Simulation summary

LDA predicts that rutile TiO2 with 3 Zr for Ti in 8 formula units (one quasi-random cell, stress-free, space group Cm, the ideal rutile cell's axes a ≤ b) (remark: the same calculation in r2SCAN+rVV10 missed its lab check; the cell is polar, so this may be a frozen ferroelectric's response; undoped rutile TiO2 comes out much too soft) has a soft-mode frequency along a of 46 cm-1, a soft-mode frequency along b of 46 cm-1, a soft-mode frequency along c of 86 cm-1, a soft-mode share of the ionic permittivity along a of 0.64, a soft-mode share of the ionic permittivity along b of 0.60 and a soft-mode share of the ionic permittivity along c of 0.11.
r²SCAN on HSE06 geometries predicts that a Fe-for-Si substitution (Fe_Si) in sinoite (Si2N2O) (charge -1, spin 5/2, about C1 symmetry, nucleus: Si with 1 O at 1.58 Å and 3 N at 1.73 to 1.74 Å, 3.18 Å from the atom with the most spin) (remark: the isotropic part lacks core polarization) has an isotropic ²⁹Si hyperfine coupling a of -5.68 MHz and an axial ²⁹Si hyperfine coupling b (A∥ = a + 2b) of -0.77 MHz.
HSE06 on r²SCAN+rVV10 geometries predicts that the nonpolar orthorhombic Pbcn polymorph of HfO2 in which Al occupies 6.25% and Ti occupies 3.12% of the metal sites while vacancies on 1.56% of the O sites maintain electroneutrality (cell and ions relaxed to zero stress, single Hf29Al2TiO63 SQS cell) (remark: not checked against measurements) has a theoretical band gap (counting any defect levels) of 5.15 eV.
r²SCAN-D4//ωB97X-D3(BJ) gives the gas-phase dissociative ionization e⁻ + InMe(NMe3) → In(NMe3)⁺ + CH3 + 2 e⁻ (remark: not checked against measurements) a thermochemical threshold energy at 0 K of 6.94 eV.